First-principles data

[ωB97M-V//ωB97X-D3(BJ)] reaction CHF₂CF₂⁺(g) → CHF₂CF(g) + F⁺(g), parent molecule: 1,1,2,2-tetrafluoroethyl radical (remark: not checked against measurements): dissociation energy at 0 K = 13.36 eV
[ωB97M-V//ωB97X-D3(BJ)] reaction CFClBr⁺(g) → CFCl⁺(g) + Br(g) (remark: not checked against measurements): dissociation energy at 0 K = 3.85 eV
[ωB97M-V//ωB97X-D3(BJ)] gas-phase dissociation HfH3(SH)⁻ → HfH2(SH)⁻ (rearranged) + H (remark: not checked against measurements): dissociation energy at 0 K = 0.74 eV
[ωB97M-V//ωB97X-D3(BJ)] the gas-phase dissociation WPhCl5⁺ → WPhCl4⁺ + Cl (remark: not checked against measurements): dissociation energy at 0 K = 1.04 eV
[ωB97M-V//ωB97X-D3(BJ)] the gas-phase dissociation AsO2F⁻ → AsO2⁻ + F (remark: not checked against measurements): dissociation energy at 0 K = 3.25 eV
[ωB97M-V//ωB97X-D3(BJ)] gas-phase dissociation Ge(CH2tBu)Cl3⁺ → Ge(CH2tBu)Cl2 + Cl⁺ (remark: not checked against measurements; the ion is at best metastable): dissociation energy at 0 K = 7.09 eV
[ωB97M-V//ωB97X-D3(BJ)] the gas-phase dissociation SnH3(OiPr)⁺ → SnH2(OiPr)⁺ + H (remark: not checked against measurements): dissociation energy at 0 K = 1.37 eV
[ωB97M-V//ωB97X-D3(BJ)] loss of H⁻ from gaseous SnH₃(NiPr₂)⁻ to give SnH₂(NiPr₂) (remark: not checked against measurements; the ion is at best metastable): dissociation energy at 0 K = 1.96 eV
[ωB97M-V//ωB97X-D3(BJ)] gas-phase dissociation acnac⁻ → CH3C(O)CHC(CH3)N⁻ + CH3, parent molecule: the neutral radical of the 4-methylamino-3-penten-2-onato ligand (remark: not checked against measurements): dissociation energy at 0 K = 3.12 eV
[ωB97M-V//ωB97X-D3(BJ)] the gas-phase dissociation BCl(NEt2)⁺ → BCl + NEt2⁺ (rearranged) (remark: not checked against measurements): dissociation energy at 0 K = 2.64 eV
[ωB97M-V//ωB97X-D3(BJ)] loss of Cl⁻ from gaseous RuCl₂⁻ to give RuCl (remark: not checked against measurements): dissociation energy at 0 K = 2.97 eV
[ωB97M-V//ωB97X-D3(BJ)] the gas-phase dissociation RhHCl2⁻ → RhHCl⁻ + Cl (remark: not checked against measurements): dissociation energy at 0 K = 4.22 eV
[ωB97M-V//ωB97X-D3(BJ)] the gas-phase dissociation GeMe2F2⁻ → GeMeF2⁻ + CH3 (remark: not checked against measurements; the ion is at best metastable; a dipole-bound anion wouldn't show in this basis): dissociation energy at 0 K = 0.75 eV
[ωB97M-V//ωB97X-D3(BJ)] the gas-phase dissociation GaCl(AsH3)⁻ → Ga(AsH3)⁻ + Cl (remark: not checked against measurements): dissociation energy at 0 K = 4.68 eV
[ωB97M-V//ωB97X-D3(BJ)] gas-phase unimolecular decomposition of the Ru(C₄H₆)(CO) cation to the Ru(C₄H₆) cation and neutral CO, ligand: butadiene (remark: not checked against measurements): dissociation energy at 0 K = 1.47 eV
[ωB97M-V//ωB97X-D3(BJ)] gas-phase dissociation ZnCl(O2CH)⁻ → Zn(O2CH)⁻ (rearranged) + Cl (remark: not checked against measurements): dissociation energy at 0 K = 3.42 eV
[ωB97M-V//ωB97X-D3(BJ)] unimolecular decomposition of the isolated, weakly bound Fe(C₂H₄)(CO)₄⁻ complex to Fe(CO)₄⁻ and C₂H₄ (remark: not checked against measurements; the double hybrid and the other functionals disagree): dissociation energy at 0 K = 0.11 eV
[ωB97M-V//ωB97X-D3(BJ)] gas-phase dissociation W(NtBu)(NMe2)2⁺ → W(NtBu)(NMe2)⁺ + NMe2 (remark: not checked against measurements; a ground state's spin is unsure; spin-contaminated): dissociation energy at 0 K = 4.49 eV
[ωB97M-V//ωB97X-D3(BJ)] reaction IrCl(OH)⁺(g) → Ir(OH)⁺(g) + Cl(g) (remark: not checked against measurements; a ground state's spin is unsure; spin-contaminated): dissociation energy at 0 K = 3.23 eV
[ωB97M-V//ωB97X-D3(BJ)] the gas-phase dissociation MoMeCl2⁺ → MoCl2 + CH3⁺ (remark: not checked against measurements): dissociation energy at 0 K = 3.74 eV
[ωB97M-V//ωB97X-D3(BJ)] gas-phase dissociation SeMe⁺ → Se + CH3⁺ (remark: not checked against measurements): dissociation energy at 0 K = 3.58 eV
[ωB97M-V//ωB97X-D3(BJ)] reaction CrOF₃⁺(g) → CrF₃(g) + O⁺(g) (remark: not checked against measurements; unsure, as CCSD(T) disagrees; the double hybrid and the other functionals disagree): dissociation energy at 0 K = 5.64 eV
[ωB97M-V//ωB97X-D3(BJ)] gas-phase reaction MoO₂(OH)⁻ → MoO₂⁻ + OH (remark: not checked against measurements): dissociation energy at 0 K = 4.75 eV
[ωB97M-V//ωB97X-D3(BJ)] gas-phase dissociation CuCp(PF3)⁻ → CuCp + PF3⁻ (remark: not checked against measurements): dissociation energy at 0 K = 2.33 eV
[ωB97M-V//ωB97X-D3(BJ)] O atom loss from gas-phase VO(OH)₃⁻ to give V(OH)₃⁻ (remark: not checked against measurements; unsure, as CCSD(T) disagrees): dissociation energy at 0 K = 6.52 eV
[ωB97M-V//ωB97X-D3(BJ)] the gas-phase dissociation SnOF2⁺ → SnOF⁺ + F (remark: not checked against measurements; a ground state's spin is unsure): dissociation energy at 0 K = 3.11 eV
[ωB97M-V//ωB97X-D3(BJ)] the gas-phase dissociation Ru(acac)(CO)2⁻ → Ru(CO)2⁻ + acac, acac: acetylacetonato (remark: not checked against measurements): dissociation energy at 0 K = 4.96 eV
[ωB97M-V//ωB97X-D3(BJ)] gas-phase dissociation CH2OMe⁻ (rearranged) → OCH3 + CH2⁻, parent molecule: methoxymethyl radical (remark: not checked against measurements): dissociation energy at 0 K = 5.27 eV
[ωB97M-V//ωB97X-D3(BJ)] the gas-phase dissociation V(SiH3)Cl3⁺ (rearranged) → V(SiH3)Cl2 + Cl⁺ (remark: not checked against measurements): dissociation energy at 0 K = 8.92 eV
[ωB97M-V//ωB97X-D3(BJ)] O atom loss from gas-phase SOF₄⁻ to give SF₄⁻ (remark: not checked against measurements): dissociation energy at 0 K = 4.50 eV
[ωB97M-V//ωB97X-D3(BJ)] unimolecular decomposition of the isolated, weakly bound C₂H₅I⁻ complex to CH₂I⁻ and CH₃, parent molecule: iodoethane (remark: not checked against measurements): dissociation energy at 0 K = 3.50 eV
[ωB97M-V//ωB97X-D3(BJ)] Cl atom loss from gas-phase LuOCl⁻ to give LuO⁻ (remark: not checked against measurements): dissociation energy at 0 K = 4.50 eV